At the LAK on r2SCAN geometries level, an H atom (neighbours Zn at 1.69 Å (which has 4 O), In at 2.43 Å (4 O); nearest O at 2.27 and 2.60 Å) with the most spin in its sphere at interstitial H (charge 0; as H on metal; nearest metals Zn at 1.7 Å, In at 2.4 Å, Zn at 2.7 Å, Zn at 3.0 Å and Zn at 3.8 Å) in a-InGaZnO4 (low density, 5.53 g/cc) (remark: a learned potential made the glass; the structure isn't a minimum in HSE06; this form is never the stable one in HSE06) shows a spin-up minus spin-down s-electron count in the atomic PAW sphere of 0.214 electrons.